Q: What does PBE0-D3(BJ)//ωB97X-D3(BJ) give for the gas-phase formation of SnBrCl and HCl from SnCl2 and HBr by protonolysis (remark: the same calculation in ωB97M-V missed its lab check on activation energies; the saddle lies below the separated products)?
A: The activation enthalpy at 298 K relative to the separated reactants on the singlet surface is -30.4 kJ mol⁻¹.

Q: What does PW6B95-D3(BJ)//ωB97X-D3(BJ) give for the insertion SiCl4(g) + SiHCl(g) → SiHCl2SiCl3(g) (remark: the same calculation in ωB97M-V missed its lab check on activation energies)?
A: The activation enthalpy at 298 K relative to the separated reactants on the singlet surface is 4.8 kJ mol⁻¹.